compound; system; functional; remark; reaction energy per added molecule (on going from 3.58 to 4.09 per nm², negative if favourable) [eV]; reaction energy per added molecule (on going from 4.09 to 4.77 per nm², negative if favourable) [eV]
bare Mo(110) surface; ordered monolayer of the phosphonic acid C12H27O3P (R-PO(OH)2 → RPO3H* + ½ H2, R = dodecyl); BEEF-vdW on rev-vdW-DF2 geometries; "not checked against measurements; a small difference, which magnifies errors"; -3.6; -3.6